HSE06 gives Ge_{Al} in ordered AlSb0.125As0.875 (F-43m, #216) (ordered alloy, 16e site, 3 As + 1 Sb neighbours at a mean 2.49 Å, pure elements as reservoirs) (remark: not checked against measurements) a defect formation enthalpy with the Fermi energy at midgap of 1.19 eV, an energetically most favorable charge state, Fermi level halfway between VBM and CBM of 1 e, a charge-state +1 formation energy (EF at the VB maximum) of 0.36 eV and a charge-state 0 formation energy (EF at the VB maximum) of 1.93 eV.
rev-vdW-DF2 with HSE06 band edges gives Ce_{Al} in ordered Sc0.125Al0.875N (Cm, #8) (alloy with ordered site occupancy, 2a crystallographic site with 4 adjacent nitrogen atoms, 1.91 Å away on average, μi set to the energy per atom of each pure element) (remark: not converged with the cell's size; not checked against measurements) a defect formation enthalpy with the Fermi energy at midgap of 2.13 eV and an energetically most favorable charge state, Fermi level halfway between VBM and CBM of 1 e.
HSE06 gives interstitial Ni in Ge4SeS3 (P-1) (an ordered alloy, with the pure elements as reservoirs) (remark: a lower state may be missing; a hybrid suits this metal reservoir poorly; not checked against measurements) a defect formation enthalpy with the Fermi energy at midgap of 0.55 eV, an energetically most favorable charge state, Fermi level halfway between VBM and CBM of 1 e, a charge-state +2 formation energy (EF at the VB maximum) of -0.66 eV, a charge-state +1 formation energy (EF at the VB maximum) of -0.27 eV, a charge-state 0 formation energy (EF at the VB maximum) of 0.65 eV and a charge-state -2 formation energy (EF at the VB maximum) of 3.47 eV.
HSE06 gives Cd_{Al} in ordered In0.5Al0.5P (P-4m2, #115) (chemical potentials referenced to the elemental phases) (remark: not checked against measurements) a defect formation enthalpy with the Fermi energy at midgap of 1.32 eV, an energetically most favorable charge state, Fermi level halfway between VBM and CBM of -1 e, a charge-state 0 formation energy (EF at the VB maximum) of 2.25 eV and a charge-state -1 formation energy (EF at the VB maximum) of 2.45 eV.
HSE06 gives Rh on Zr's site in ZrSiO4 (I41/amd) (with the pure elements as reservoirs) (remark: a hybrid suits this metal reservoir poorly; not checked against measurements) a defect formation enthalpy with the Fermi energy at midgap of 10.45 eV, an energetically most favorable charge state, Fermi level halfway between VBM and CBM of -1 e, a charge-state +3 formation energy (EF at the VB maximum) of 10.42 eV, a charge-state +1 formation energy (EF at the VB maximum) of 11.43 eV, a charge-state 0 formation energy (EF at the VB maximum) of 11.99 eV and a charge-state -1 formation energy (EF at the VB maximum) of 13.68 eV.
HSE06 predicts that Nb on Zn's site in zinc-blende ZnS (F-43m) (with the pure elements as reservoirs) (remark: a hybrid suits this metal reservoir poorly; not checked against measurements) has a defect formation enthalpy with the Fermi energy at midgap of 1.39 eV, an energetically most favorable charge state, Fermi level halfway between VBM and CBM of 1 e, a charge-state +3 formation energy (EF at the VB maximum) of -1.25 eV, a charge-state +2 formation energy (EF at the VB maximum) of -1.03 eV, a charge-state +1 formation energy (EF at the VB maximum) of -0.29 eV and a charge-state 0 formation energy (EF at the VB maximum) of 2.41 eV.
r2SCAN with HSE06 band edges gives Li on Al's site in rhombohedral LaAlO3 (R-3c) (with the pure elements as reservoirs) (remark: not checked against measurements) a defect formation enthalpy with the Fermi energy at midgap of 4.00 eV and an energetically most favorable charge state, Fermi level halfway between VBM and CBM of -2 e.
HSE06 predicts that Br on Se's site in orthorhombic Sb2Se3 (Pnma) (on the 4c site with 3 Sb neighbours at a mean 2.76 Å, with the pure elements as reservoirs) (remark: a lower state may be missing; not checked against measurements) has a defect formation enthalpy with the Fermi energy at midgap of -0.35 eV, an energetically most favorable charge state, Fermi level halfway between VBM and CBM of 1 e, a charge-state +1 formation energy (EF at the VB maximum) of -1.08 eV and a charge-state -1 formation energy (EF at the VB maximum) of 1.43 eV.
HSE06 gives As_{Ga} in ordered Ga0.5Al0.5Sb (P-4m2, #115) (ordered compound, μi set to the pure elements) (remark: not checked against measurements) a defect formation enthalpy with the Fermi energy at midgap of 1.82 eV, an energetically most favorable charge state, Fermi level halfway between VBM and CBM of 0.00 e, a charge-state +2 formation energy (EF at the VB maximum) of 1.16 eV, a charge-state +1 formation energy (EF at the VB maximum) of 1.31 eV and a charge-state 0 formation energy (EF at the VB maximum) of 1.82 eV.
r2SCAN with HSE06 band edges gives Cu on Ce's site in ceria (CeO2) (Fm-3m) (with the pure elements as reservoirs) (remark: not checked against measurements) a defect formation enthalpy with the Fermi energy at midgap of 11.39 eV and an energetically most favorable charge state, Fermi level halfway between VBM and CBM of -1 e.
r2SCAN with HSE06 band edges predicts that K_{Zr} in ordered Hf0.5Zr0.5O2 (P21, #4) (ordered compound, μi set to the pure elements) (remark: not checked against measurements) has a defect formation enthalpy with the Fermi energy at midgap of 8.20 eV and an energetically most favorable charge state, Fermi level halfway between VBM and CBM of -3 e.
r2SCAN+rVV10 with HSE06 band edges predicts that Pt_{i} in cristobalite-like germanium diselenide (I-42d, #122) (chemical potentials referenced to the elemental phases) (remark: a lower state may be missing; not checked against measurements) has a defect formation enthalpy with the Fermi energy at midgap of 0.80 eV and an energetically most favorable charge state, Fermi level halfway between VBM and CBM of 0.00 e.
r2SCAN with HSE06 band edges predicts that Gd_{Sc} in cubic scandium(III) oxide (Ia-3, #206) (Wyckoff position 24d, 6 O neighbors, mean distance 2.12 Å, chemical potentials referenced to the elemental phases (Δμi = 0)) (remark: the guest's 4f shell is frozen; not checked against measurements) has a defect formation enthalpy with the Fermi energy at midgap of 0.85 eV and an energetically most favorable charge state, Fermi level halfway between VBM and CBM of 0.00 e.
r2SCAN+rVV10 with HSE06 band edges predicts that Pd on Mo's site in 2H-MoSe2 (P63/mmc) (with the pure elements as reservoirs) (remark: not checked against measurements) has a defect formation enthalpy with the Fermi energy at midgap of 4.04 eV and an energetically most favorable charge state, Fermi level halfway between VBM and CBM of -1 e.
r2SCAN with HSE06 band edges predicts that Re_{Si} in silicon carbodiimide nitride (Aea2, #41) (chemical potentials referenced to the elemental phases) (remark: not checked against measurements) has a defect formation enthalpy with the Fermi energy at midgap of 5.98 eV and an energetically most favorable charge state, Fermi level halfway between VBM and CBM of 0.00 e.
r2SCAN with HSE06 band edges predicts that W_{Ga} in ordered Ga0.75Al0.25P (P-43m, #215) (ordered alloy, under the most favorable growth conditions for the defect, Δμ_W = 0 eV and Δμ_Ga = -0.21 eV relative to the elemental phases) (remark: not checked against measurements) has a defect formation enthalpy with the Fermi energy at midgap of 2.96 eV.